Simulation summary

RbF(100) on top of BaS(100)
functional: r2SCAN+rVV10
work of separation W_sep: 0.331 J/m²
minimum atom–atom distance between film and substrate: 2.78 angstrom
interface dipole: -1.54 eV

Sn(100)/SrN2O6(100) Schottky contact
functional: r2SCAN+rVV10 with HSE06 band edges
remark: this method failed a lab check: a barrier's change between two metals on one substrate
Schottky barrier Φn: 0.665 eV
Schottky barrier Φp: 5.12 eV

MoSi2(001) on top of BeTe(100), lattice match 2
functional: r2SCAN+rVV10
minimum atom–atom distance between film and substrate: 2.21 angstrom
interface dipole: 0.0829 eV

Cd3SeTe2 (space group #9)
functional: HSE06 with spin-orbit coupling where it matters, averaged at 300 K, over all directions
average hole effective mass (HSE06): 0.56 m₀

Au(111) on top of AlN(10-10)
functional: r2SCAN+rVV10
remark: this method failed a lab check: work of separation
work of separation W_sep: 1.86 J/m²

AlNiY (space group #189), (11-20) facet, spin-paired calculation
functional: r²SCAN
E_surf: 1.49 J/m²

Fm-3m TaC(100) on Fm-3m CoSi2(111), fit 3
functional: r2SCAN+rVV10
work of separation W_sep: 2.51 J/m²
minimum atom–atom distance between film and substrate: 1.93 angstrom
work function of TaC minus that of CoSi2: -1.45 eV

CaS(100) on top of Si3Ge(112) [diamond structure (110)], lattice match 3
functional: r2SCAN+rVV10
work of separation W_sep: 0.566 J/m²
minimum atom–atom distance between film and substrate: 2.33 angstrom
interface dipole: -1.90 eV

InGaAs (In content 43.75%)/In0.1875Al0.8125As0.75Sb0.25 heterojunction, coherently strained to (001)-oriented In0.5Al0.5As
functional: HSE06 with spin–orbit coupling
conduction band discontinuity ΔEc (positive if higher in In0.1875Al0.8125As0.75Sb0.25): 0.860 eV
valence band discontinuity ΔEv (positive if higher in In0.4375Ga0.5625As): 0.136 eV
theoretical bandgap of In0.4375Ga0.5625As: 0.645 eV
theoretical bandgap of In0.1875Al0.8125As0.75Sb0.25: 1.64 eV

W2O5 (ditungsten pentoxide) (space group #2)
functional: r²SCAN
ΔHf: -2.21 eV per atom
experiment: W2O5 (phase not stated): formation enthalpy -337.9 kcal/mol (298 K)

bcc W(110) on top of cubic ZnS(110)
functional: r2SCAN+rVV10
remark: this method failed a lab check: work of separation
work of separation W_sep: 2.10 J/m²

monolayer WS2 on Tl(0001)
functional: r2SCAN+rVV10
energy per unit area to separate the interface into unrelaxed slabs: 0.439 J/m²
interlayer spacing at the contact: 3.16 angstrom
work function Φ of the contact: 3.53 eV
vacuum level change (sheet-covered minus bare surface): 0.611 eV

NbV2W7 (space group #10), (1 1 0) facet
functional: r²SCAN
E_surf: 3.70 J/m²

Fm-3m PbTe(100) on F-43m CdTe(100)
functional: r2SCAN+rVV10
work of separation W_sep: 0.559 J/m²
minimum atom–atom distance between film and substrate: 3.12 angstrom
interface dipole: -0.483 eV

BAs(110) on cubic CdS(110)
functional: r2SCAN+rVV10 with HSE06 band edges
valence band discontinuity ΔEv (positive if higher in BAs): 1.74 eV
conduction band discontinuity ΔEc (positive if higher in BAs): 1.38 eV

TiSi2(010) [Cmcm]/SiO2(110) [I-42d] Schottky contact
functional: r2SCAN+rVV10 with HSE06 band edges
remark: this method failed a lab check: a barrier's change between two metals on one substrate
Schottky barrier Φn: 2.53 eV
Schottky barrier Φp: 5.30 eV

CaO2H2(0001) on top of ZnGa2O4(111)
functional: r2SCAN+rVV10
work of separation W_sep: 1.66 J/m²
minimum atom–atom distance between film and substrate: 0.986 angstrom
interface dipole: -1.32 eV

P63/mmc Sr(0001) on F-43m BAs(110)
functional: r2SCAN+rVV10
remark: this method failed a lab check: work of separation
work of separation W_sep: 1.64 J/m²

Fm-3m NaI(100) on Pm-3m Na3OCl(100)
functional: r2SCAN+rVV10 with HSE06 band edges
valence band discontinuity ΔEv (positive if higher in NaI): -0.209 eV
conduction band discontinuity ΔEc (positive if higher in NaI): 0.599 eV

Ni2Si on BeTe(110)
functional: r2SCAN with HSE06 band edges
remark: this method failed a lab check: a barrier's change between two contacts on one III–V crystal; this method failed a lab check: a barrier's change between two nitrides or other such compounds on Si or Ge
Schottky barrier Φn: 1.73 eV
Schottky barrier Φp: 0.675 eV

IrO2(110)/Li2Te(110) Schottky contact
functional: r2SCAN+rVV10 with HSE06 band edges
remark: this method failed a lab check: a barrier's change between two metals on one substrate
Schottky barrier Φn: 2.58 eV
Schottky barrier Φp: 0.345 eV

Au(111) on top of GaSb(110), lattice match 3
functional: r2SCAN+rVV10
minimum atom–atom distance between film and substrate: 2.54 angstrom
interface dipole: 0.900 eV

CuInTe2(110) on rhombohedral GeTe(11-20)
functional: r2SCAN+rVV10 with HSE06 band edges
valence band discontinuity ΔEv (positive if higher in CuInTe2): -0.327 eV
conduction band discontinuity ΔEc (positive if higher in CuInTe2): -0.202 eV

YSb(100)/CaO(100) Schottky contact, lattice match 2
functional: r2SCAN+rVV10 with HSE06 band edges
remark: this method failed a lab check: a barrier's change between two metals on one substrate
Schottky barrier Φn: 2.34 eV
Schottky barrier Φp: 2.98 eV

B18OsRe5ScTi14 (space group #6)
functional: r²SCAN
total magnetic moment per atom: 0.00 μB/atom

Ga3Hf8Y (space group #123)
functional: r²SCAN
ΔHf: -0.21 eV per atom

Fe6Be2N (space group Fm-3m)
functional: r²SCAN
modulus of rigidity: 63 GPa
E: 167 GPa

P-62m Pd2Si(11-21) on P42/mnm SnO2(101)
functional: r2SCAN+rVV10
minimum atom–atom distance between film and substrate: 1.69 angstrom
interface dipole: -0.800 eV

Y(0001)/GaSe monolayer
functional: r2SCAN+rVV10
remark: the sheet didn't stay whole
energy per unit area to separate the interface into unrelaxed slabs: 4.58 J/m²
interlayer spacing at the contact: 1.88 angstrom
work function Φ of the contact: 3.24 eV
vacuum level change (sheet-covered minus bare surface): 2.28 eV

DyNi4Si (space group Cmmm)
functional: r²SCAN
modulus of rigidity: 80 GPa
E: 207 GPa

CuAl2(211)/AlPO4(10-10) Schottky contact, lattice match 2
functional: r2SCAN+rVV10 with HSE06 band edges
remark: this method failed a lab check: a barrier's change between two metals on one substrate
Schottky barrier Φn: 0.809 eV
Schottky barrier Φp: 7.03 eV

Zn0.125Cd0.875Se/Zn0.75Cd0.25Se0.5Te0.5 on Zn0.25Cd0.75Se(001)
functional: HSE06 with spin–orbit coupling
conduction band discontinuity ΔEc (positive if higher in Zn0.75Cd0.25Se0.5Te0.5): 0.715 eV
valence band discontinuity ΔEv (positive if higher in Zn0.125Cd0.875Se): -0.472 eV
theoretical bandgap of Zn0.125Cd0.875Se: 1.44 eV
theoretical bandgap of Zn0.75Cd0.25Se0.5Te0.5: 1.68 eV